Calculated properties

At the r2SCAN level, ScZr4N5 (space group I4/m) shows a spread of the superconducting gap over the Fermi surface in r2SCAN, with any correction for spin-orbit coupling of 50 %, a London penetration depth without defects in r2SCAN, with any correction for spin-orbit coupling of 35 nm, a coherence length without defects in r2SCAN, with any correction for spin-orbit coupling of 98 nm, a product of λ and the phonons' mean square energy in r2SCAN, with any correction for spin-orbit coupling of 1137 meV² and a logarithmic mean energy of the phonons that couple in r2SCAN, with any correction for spin-orbit coupling of 33.6 meV.
At the r2SCAN level, NbMoGaC (space group P-3m1) shows a spread of the superconducting gap over the Fermi surface in r2SCAN, with any correction for spin-orbit coupling of 113 %, a London penetration depth without defects in r2SCAN, with any correction for spin-orbit coupling of 59 nm, a coherence length without defects in r2SCAN, with any correction for spin-orbit coupling of 51 nm, a product of λ and the phonons' mean square energy in r2SCAN, with any correction for spin-orbit coupling of 864 meV² and a logarithmic mean energy of the phonons that couple in r2SCAN, with any correction for spin-orbit coupling of 23.4 meV.
At the r2SCAN level, ScTi2N2 (space group Immm) shows a spread of the superconducting gap over the Fermi surface in r2SCAN, with any correction for spin-orbit coupling of 109 %, a London penetration depth without defects in r2SCAN, with any correction for spin-orbit coupling of 61 nm, a coherence length without defects in r2SCAN, with any correction for spin-orbit coupling of 86 nm, a product of λ and the phonons' mean square energy in r2SCAN, with any correction for spin-orbit coupling of 1069 meV² and a logarithmic mean energy of the phonons that couple in r2SCAN, with any correction for spin-orbit coupling of 38.4 meV.
At the r2SCAN level, RhSi2 (space group Fm-3m) shows a spread of the superconducting gap over the Fermi surface in r2SCAN, with any correction for spin-orbit coupling of 26 %, a London penetration depth without defects in r2SCAN, with any correction for spin-orbit coupling of 40 nm, a coherence length without defects in r2SCAN, with any correction for spin-orbit coupling of 88 nm, a product of λ and the phonons' mean square energy in r2SCAN, with any correction for spin-orbit coupling of 397 meV², a logarithmic mean energy of the phonons that couple in r2SCAN, with any correction for spin-orbit coupling of 12.6 meV and a depairing current density without defects of 70.6 MA/cm².
At the r2SCAN level, Sc2RhAl (space group P4/mmm) shows a spread of the superconducting gap over the Fermi surface in r2SCAN, with any correction for spin-orbit coupling of 199 %, a London penetration depth without defects in r2SCAN, with any correction for spin-orbit coupling of 55 nm, a coherence length without defects in r2SCAN, with any correction for spin-orbit coupling of 263 nm, a product of λ and the phonons' mean square energy of 164 meV² and a logarithmic mean energy of the phonons that couple in r2SCAN, with any correction for spin-orbit coupling of 10.6 meV.
According to r2SCAN, Ti3ON3 (space group I-43m) has a spread of the superconducting gap over the Fermi surface in r2SCAN, with any correction for spin-orbit coupling of 20 %, a London penetration depth without defects in r2SCAN, with any correction for spin-orbit coupling of 119 nm, a coherence length without defects in r2SCAN, with any correction for spin-orbit coupling of 63 nm, a product of λ and the phonons' mean square energy in r2SCAN, with any correction for spin-orbit coupling of 1044 meV² and a logarithmic mean energy of the phonons that couple of 33.6 meV.
According to r2SCAN, CsCl-type LaMg has a spread of the superconducting gap over the Fermi surface in r2SCAN, with any correction for spin-orbit coupling of 38 %, a London penetration depth without defects in r2SCAN, with any correction for spin-orbit coupling of 70 nm, a coherence length without defects in r2SCAN, with any correction for spin-orbit coupling of 181 nm, a product of λ and the phonons' mean square energy in r2SCAN, with any correction for spin-orbit coupling of 106 meV² and a logarithmic mean energy of the phonons that couple in r2SCAN, with any correction for spin-orbit coupling of 9.3 meV.
At the r2SCAN level, PrMo2Si2C (space group P4/mmm) shows a spread of the superconducting gap over the Fermi surface in r2SCAN, with any correction for spin-orbit coupling of 83 %, a London penetration depth without defects in r2SCAN, with any correction for spin-orbit coupling of 67 nm, a coherence length without defects in r2SCAN, with any correction for spin-orbit coupling of 45 nm, a product of λ and the phonons' mean square energy in r2SCAN, with any correction for spin-orbit coupling of 789 meV² and a logarithmic mean energy of the phonons that couple of 22.2 meV.
According to r2SCAN, rock-salt YSe (space group Fm-3m) has a spread of the superconducting gap over the Fermi surface in r2SCAN, with any correction for spin-orbit coupling of 68 %, a London penetration depth without defects in r2SCAN, with any correction for spin-orbit coupling of 43 nm, a coherence length without defects in r2SCAN, with any correction for spin-orbit coupling of 92 nm, a product of λ and the phonons' mean square energy in r2SCAN, with any correction for spin-orbit coupling of 137 meV², a logarithmic mean energy of the phonons that couple in r2SCAN, with any correction for spin-orbit coupling of 10.0 meV and a thermodynamic critical field at 0 K of 63 mT.
At the r2SCAN level, Zr2CN (space group R-3m) shows a spread of the superconducting gap over the Fermi surface in r2SCAN, with any correction for spin-orbit coupling of 31 %, a London penetration depth without defects in r2SCAN, with any correction for spin-orbit coupling of 37 nm, a coherence length without defects in r2SCAN, with any correction for spin-orbit coupling of 354 nm, a product of λ and the phonons' mean square energy in r2SCAN, with any correction for spin-orbit coupling of 1074 meV², a logarithmic mean energy of the phonons that couple in r2SCAN, with any correction for spin-orbit coupling of 38.2 meV and a depairing current density without defects of 21.1 MA/cm².
According to r2SCAN, ZnZr8N4 (space group I4/m) has a spread of the superconducting gap over the Fermi surface in r2SCAN, with any correction for spin-orbit coupling of 36 %, a London penetration depth without defects in r2SCAN, with any correction for spin-orbit coupling of 101 nm, a coherence length without defects in r2SCAN, with any correction for spin-orbit coupling of 91 nm, a product of λ and the phonons' mean square energy in r2SCAN, with any correction for spin-orbit coupling of 546 meV² and a logarithmic mean energy of the phonons that couple of 23.1 meV.
At the Eliashberg theory (on r²SCAN's linear response, with PBEsol's spin-orbit correction) level, SiTe2 (space group P-3m1) shows a spread of the superconducting gap over the Fermi surface in r2SCAN, with any correction for spin-orbit coupling of 26 %, a London penetration depth without defects in r2SCAN, with any correction for spin-orbit coupling of 84 nm, a coherence length without defects in r2SCAN, with any correction for spin-orbit coupling of 91 nm, a product of λ and the phonons' mean square energy in r2SCAN, with any correction for spin-orbit coupling of 220 meV² and a logarithmic mean energy of the phonons that couple in r2SCAN, with any correction for spin-orbit coupling of 10.3 meV.
At the r2SCAN level, ordered ScSe0.2S0.8 (space group R-3m) shows a spread of the superconducting gap over the Fermi surface in r2SCAN, with any correction for spin-orbit coupling of 46 %, a London penetration depth without defects in r2SCAN, with any correction for spin-orbit coupling of 54 nm, a coherence length without defects in r2SCAN, with any correction for spin-orbit coupling of 49 nm, a product of λ and the phonons' mean square energy in r2SCAN, with any correction for spin-orbit coupling of 317 meV² and a logarithmic mean energy of the phonons that couple in r2SCAN, with any correction for spin-orbit coupling of 16.5 meV.
At the r2SCAN level, Zr4SiC3 (space group P63/mmc) shows a spread of the superconducting gap over the Fermi surface in r2SCAN, with any correction for spin-orbit coupling of 87 %, a London penetration depth without defects in r2SCAN, with any correction for spin-orbit coupling of 57 nm, a coherence length without defects in r2SCAN, with any correction for spin-orbit coupling of 476 nm, a product of λ and the phonons' mean square energy in r2SCAN, with any correction for spin-orbit coupling of 578 meV² and a logarithmic mean energy of the phonons that couple in r2SCAN, with any correction for spin-orbit coupling of 20.6 meV.
At the r2SCAN level, YZr4N4 (space group I4/m) shows a spread of the superconducting gap over the Fermi surface in r2SCAN, with any correction for spin-orbit coupling of 96 %, a London penetration depth without defects in r2SCAN, with any correction for spin-orbit coupling of 60 nm, a coherence length without defects in r2SCAN, with any correction for spin-orbit coupling of 119 nm, a product of λ and the phonons' mean square energy in r2SCAN, with any correction for spin-orbit coupling of 929 meV² and a logarithmic mean energy of the phonons that couple in r2SCAN, with any correction for spin-orbit coupling of 32.8 meV.
At the r2SCAN level, AlZr3N2 (space group P63/mmc) shows a spread of the superconducting gap over the Fermi surface in r2SCAN, with any correction for spin-orbit coupling of 33 %, a London penetration depth without defects in r2SCAN, with any correction for spin-orbit coupling of 88 nm, a coherence length without defects in r2SCAN, with any correction for spin-orbit coupling of 217 nm, a product of λ and the phonons' mean square energy in r2SCAN, with any correction for spin-orbit coupling of 604 meV² and a logarithmic mean energy of the phonons that couple in r2SCAN, with any correction for spin-orbit coupling of 27.8 meV.